Simulation summary

Compound & Symmetry & Functional & Result \\
\hline
monoclinic Mn3MgCuO8 & C2/m, monoclinic & r2SCAN+U & cell volume per atom 11 Å³ per atom \\
Cs3InBi2 & Ibam & r2SCAN+rVV10 & enthalpy of formation -0.5 eV/atom \\
orthorhombic Bi4Pd4Ba3 & Immm, orthorhombic & r2SCAN+rVV10 & Ba-5d N(E_F) per eV per Ba atom 0.35; Pd-4d N(E_F) per eV per Pd atom 0.31; Bi-6s N(E_F) per eV per Bi atom 0.026; Bi-6p N(E_F) per eV per Bi atom 0.53 \\
triclinic MoCeLi2F8 & P-1, triclinic & r2SCAN+U & magnitude of C_Q(Mo) 2.83 MHz; highest NQR transition frequency for Mo 0.754 MHz \\